formula, space group, system, functional, result
MnFe3Ni3Co intermetallic, No. 38, "m/n superlattice, m = 1, n = 1", DFT-PBE, average DOS within approximately ±0.4 eV of the Fermi level 1.154 states/eV per atom; spin polarisation in the vicinity of the Fermi level -62.35 %; highest spin magnetic moment among all atomic sites 3.122 Bohr magnetons
TaNbCN, No. 25, "m/n superlattice, m = 2, n = 2", DFT-PBE, average DOS within approximately ±0.4 eV of the Fermi level 0.522 states/eV per atom